| Compound | Space group | System | Theory | Remark | Result |
|---|---|---|---|---|---|
| Si | Fd-3m, No. 227 | 90-degree Shockley partial, Burgers vector 1/6⟨112⟩, line along ⟨110⟩, glide plane (111), core structure: glide set, with the single-period reconstruction, dipole array with cores 19 Å apart | dielectric-dependent r2SCAN hybrid on r2SCAN geometries | the same calculation in HSE06 missed its lab check | HOMO position above bulk Ev, bulk bandgap 1.14 eV 0.09 eV; lowest unoccupied state above the bulk valence band maximum, for a bulk band gap of 1.14 eV 0.96 eV |
| TiAl3-type NbGa3 | - | geometry optimized at the r²SCAN level | r2SCAN + Boltzmann transport with a constant mean free path | this method missed its lab check; the bands' parts of the mean Hall coefficient nearly cancel, so unequal scattering could change even its sign | ordinary Hall effect (OHE) coefficient in a weak a-axis magnetic field at 295 K (negative for electrons) -13.7 ×10⁻¹⁰ m³/C; weak-field ordinary Hall constant at 295 K for a c-axis field (positive if hole-like) 39.9 ×10⁻¹⁰ m³/C; direction-averaged ordinary low-field Hall coefficient RH at 295 K (negative for electrons) 4.14 ×10⁻¹⁰ m³/C |
| amorphous multicomponent oxide with In, Ga and Zn cations in a mole ratio of 4:1:1 | - | In atom (bonded to 5 O; to 4 O without the defect; 3.89 Å from the defect) at an O vacancy holding two H (charge +2; as one H on metal and a hydroxyl; the missing O was bonded to 4 In; nearest metals In at 2.1 Å, In at 2.2 Å, In at 2.3 Å, In at 2.7 Å and In at 3.6 Å) | LAK on r2SCAN geometries | such values missed their lab check, which had only other elements; a learned potential made the glass; includes a lasting rearrangement of the glass | nuclear quadrupole interaction constant C_Q(¹¹⁵In) 137 MHz |
| Ru | P6_3/mmc, No. 194 | [1-210] step (for a miscut toward (10-10)) on the (10-11) surface, single-height step modelled by the stepped (40-43) surface without reconstruction, terraces 18.2 Å across ending in two closely spaced planes, edge termination ranked second in stability by PBEsol, whose most undercoordinated atom is 6-coordinate Ru | r2SCAN+rVV10 on rescaled PBEsol geometries | run without spin, though a magnetic state lies lower; such dipoles came out smaller than the few measured ones | step dipole per period along the edge (positive values lower the work function) 0.328 D |